* Mg3SSeTe (Imm2): LAK (remark: doubtful) harmonic mean of the directional hole effective masses 0.736 m₀
* Zr3TiO6Se2 (Pm), at 3 GPa: r2SCAN meta-GGA (remark: doubtful) harmonic mean of the directional hole effective masses 0.607 m₀
* ordered AlSe₀.₅S₀.₅ (P6̄m2): revPBE+D3(BJ) harmonic mean of the directional hole effective masses 0.472 m₀
* SnPb₄SeTe₄ (Imm2): LAK harmonic mean of the directional hole effective masses 0.106 m₀